Calculated properties

compound, symmetry, system, theory, result
Hg2Zn5S6Se, R3m, -0.75% biaxial strain in the (0001) plane, MACE-MPA-0 (machine-learned potential), E(ε) − E(0) 0.841 meV/atom; mean in-plane stress σ∥ (positive = tensile) -0.809 GPa
Cs2SnBrClI4, I4mm, +3% biaxial strain in the (001) plane, PET-OMat-S+D3(BJ) (machine-learned potential), E(ε) − E(0) 3.438 meV/atom; mean in-plane stress σ∥ (positive = tensile) 0.422 GPa
ordered Sn0.25Ge0.75S0.25Se0.75, Pm, +1.2% uniaxial strain along [010], DFT-LDA, E(ε) − E(0) 0.627 meV/atom; uniaxial normal stress (compression negative) 0.825 GPa
Ta2W3CN4, P-6m2, -1% biaxial strain in the (11-20) plane, PET-OMat-S (machine-learned potential), E(ε) − E(0) 4.472 meV/atom; mean in-plane stress σ∥ (positive = tensile) -6.756 GPa
ordered In0.25Ga0.75As0.75Sb0.25, Amm2, +1.5% shear strain between [010] and [100], SevenNet-0 (machine-learned potential), E(ε) − E(0) 0.285 meV/atom; shearing stress (τ) 0.230 GPa
hcp iridium, -, "+2% biaxial strain in the (0001) plane, other dimensions held", GFN1-xTB (tight binding), E(ε) − E(0) 18.45 meV/atom; mean in-plane stress σ∥ (positive = tensile) 8.305 GPa
TiSiO4 (titanium orthosilicate), P-6m2, "+3% uniaxial strain along [1-100], other dimensions held", PET-OMAD-S (machine-learned potential), E(ε) − E(0) 8.563 meV/atom; uniaxial normal stress (compression negative) 4.416 GPa
VNbO4, P2_1, +3% uniaxial strain along [100], SevenNet-0 (machine-learned potential), E(ε) − E(0) 1.674 meV/atom; uniaxial normal stress (compression negative) 2.181 GPa
SiGe7, Pmm2, -0.5% biaxial strain in the (001) plane, GFN1-xTB (tight binding), E(ε) − E(0) 0.414 meV/atom; mean in-plane stress σ∥ (positive = tensile) -0.594 GPa
ordered Sc0.5Al0.5N, P3m1, +3% biaxial strain in the (0001) plane, r²SCAN, E(ε) − E(0) 13.78 meV/atom; mean in-plane stress σ∥ (positive = tensile) 5.322 GPa
MnTe, P63/mmc, +0.5% biaxial strain in the (11-20) plane, MACE-MPA-0 (machine-learned potential), E(ε) − E(0) 0.183 meV/atom; mean in-plane stress σ∥ (positive = tensile) 0.246 GPa
Al2NP, P3m1, "-2.25% biaxial strain in the (10-10) plane, other dimensions held", optB86b-vdW, E(ε) − E(0) 14.68 meV/atom; mean in-plane stress σ∥ (positive = tensile) -7.148 GPa
SnGeBi4Te8, C2/m, -0.75% biaxial strain in the (001) plane, MACE-MPA-0 (machine-learned potential), E(ε) − E(0) 0.516 meV/atom; mean in-plane stress σ∥ (positive = tensile) -0.338 GPa
ScInO3, R32, +3% biaxial strain in the (0001) plane, GGA-PBE, E(ε) − E(0) 21.62 meV/atom; mean in-plane stress σ∥ (positive = tensile) 8.757 GPa
ordered Ge0.5Si0.5O2, I-4, +2% uniaxial strain along [001], GGA-PBEsol, E(ε) − E(0) 0.870 meV/atom; uniaxial normal stress (compression negative) 0.992 GPa
Bi2Te2S, -, "freestanding sheet, +2% biaxial strain in its plane", GGA-PBE, E(ε) − E(0) 5.527 meV/atom; average in-plane stress (tensile positive) 1.499 N/m